Computed values

MgPtNiAl (space group F-43m), neutral vacant Pt site (Va_Pt), 32-atom cell by DFT-r2SCAN => average DOS within approximately ±0.4 eV of the Fermi level 0.429 states/eV per atom
NbPdCu4 (space group F-43m), Mn substituting for Nb, 1 in 4 by DFT-PBEsol => average DOS within approximately ±0.4 eV of the Fermi level 0.513 states/eV per atom, degree of spin polarisation around EF -0.33 %, net spin magnetization integrated over the cell 4.127 μ_B, maximum site-projected spin moment 4.006 μ_B
Pt12PdIn3 (space group P4/mmm), neutral In vacancy (site 2 of 2), 32-atom cell by DFT-PBEsol => average DOS within approximately ±0.4 eV of the Fermi level 0.887 states/eV per atom
Heusler MnCo2Si (space group Fm-3m), Al dopant on a Co site (Al_Co), 1 in 16 by DFT-PBEsol => average DOS within approximately ±0.4 eV of the Fermi level 0.391 states/eV per atom, degree of spin polarisation around EF 42.78 %, net spin magnetization integrated over the cell 40 μ_B, maximum site-projected spin moment 2.981 μ_B